Within r2SCAN, intermetallic SrCa$_{2}$Y (space group P4/mmm, tetragonal) is found to have a d ln μ/d ln V of the magnetic moment μ of 0.56 and a B of 18.5 GPa.
intermetallic Zn$_{5}$Ga$_{8}$Al (space group I-4, tetragonal) was studied in r2SCAN, where its per-atom electron population of the occupied Al(3p) states equals 1.9 and its barycentre of the filled part of the Al 3p band referenced to the Fermi energy equals -4.37 eV.
sodium copper tin fluoride (NaCu$_{2}$SnF$_{8}$) (space group Cmmm, orthorhombic) was studied in r2SCAN, where its magnitude of m$_{s}$(Cu) with SOC equals 0.42 μ_B and its net μ$_{spin}$ (SOC) equals 0.99 μB per formula unit.
Within r2SCAN, RbPtP$_{2}$O$_{8}$ (space group P-3, trigonal) is found to have a ΔH$_{f}$ of -1.79 eV/atom.
Fr3TcO4 (space group Pmn21) was studied in r2SCAN+rVV10 shifted to the HSE06 gap, where its real part of the refractive index for E ∥ a at 589 nm equals 1.94, its n (E ∥ b, λ = 589 nm) equals 1.98 and its RI at 589 nm (along c) equals 1.96.
Within r2SCAN, calcium yttrium scandium arsenide (CaY$_{2}$ScAs$_{4}$) (space group P2/m, monoclinic) is found to have a C$_{abs}$/V of a small sphere in water (400–700 nm) of 16 μm²/μm³ and a C$_{abs}$/V of a small sphere in water (700–1350 nm) of 9.8 μm²/μm³.
Within r2SCAN+rVV10 shifted to the HSE06 gap, potassium lithium tin arsenide (KLiSnAs$_{2}$) (space group C2/m, monoclinic) is found to have a refractive index n (λ → ∞) of 2.97, a high-frequency dielectric constant of 8.85, a RI at 589 nm of 3.08, a long-wavelength Δn of 0.557, a birefringence Δn at 589 nm of 0.301 and a direct optical absorption onset E$_{onset}$ at 1 μm⁻¹ of 0.67 eV.
intermetallic ScCo$_{2}$Al (space group Pmma, orthorhombic) was studied in r2SCAN, where its total magnetic moment per atom equals 0.71 Bohr magnetons per atom.
Within r2SCAN + spin-orbit coupling, SnGeSe2 (space group Pmn21) is found to have a valence-band spin-splitting energy of 0.00 meV and a conduction-electron spin splitting of 63 meV.
Within r2SCAN, lanthanum tin germanide (La$_{2}$Sn$_{5}$Ge) (space group I4mm, tetragonal) is found to have a L* value of 85, an a* coordinate in CIELAB color space of 0.00, a yellowness (b*) of 1 and a chroma in the CIE L*a*b* colour space of 1.
Within r2SCAN, MnPd15Zn4 (space group P4/mmm) is found to have a total magnetic moment per atom of 0.26 Bohr magnetons per atom.
TlAgYCl5 (space group C2/c) was studied in r2SCAN+rVV10, where its cell volume per atom equals 28.0 Å^3/atom.
Ir-193 Moessbauer spectrometry of intermetallic MgTiIr$_{2}$ (space group Fm-3m, cubic) was studied in r2SCAN, where its Ir isomer shift δ (vs. Ir metal) equals 0.57 mm/s and its quadrupole splitting (QS) at the Ir site equals 0.00 mm/s.
yttrium bismuth ruthenium oxide (YBiRuO$_{6}$) (space group P-31c, trigonal) was studied in r2SCAN, where its magnitude of m$_{s}$(Ru) with SOC equals 1.26 μ_B and its net μ$_{spin}$ (SOC) equals 2.09 μB per formula unit.
delafossite CuRhO2 (space group R-3m) was studied in r2SCAN, where its hole effective mass in the ab plane equals 1.8 m_0 and its hole eff. mass (c direction) equals 6.9 m_0.
Within r2SCAN, intermetallic NiRhPd (space group I4mm, tetragonal) is found to have a plasma frequency of 6.52 eV, a Fermi-surface rms average of v$_{F}$ of 4.85 ×10⁵ m/s, a λ × ρ$_{0}$ of 6.71 ×10⁻¹⁶ Ω m², a min. plasma freq. of 5.60 eV, a maximum Drude plasma frequency of 6.94 eV and a ρλ product along the best axis of 5.64 ×10⁻¹⁶ Ω m².